PtAl2 in Fm-3m, No. 225, migration of the Cl interstitial, at rest Cl takes a site of Pt and pushes that atom out, under 1 bar each of HCl and H2, as if the solution stayed dilute and no compound formed
functional: PBEsol + harmonic transition-state theory on rescaled r2SCAN geometries and vibrations
remark: not checked against measurements; the lowest interstitial has a host atom off its site, which may take a high barrier to reach; in the undisturbed crystal it would dissolve less, bind to vacancies much more strongly and perhaps move faster; an unconverged hop may be higher; reaching this path from the most stable site may cost more
log10 of the permeability in atoms/(m s) (100 °C): -27.8
log10 of the permeability in atoms/(m s) (400 °C): -7.4
log10 of the permeability in atoms/(m s) (800 °C): 2.1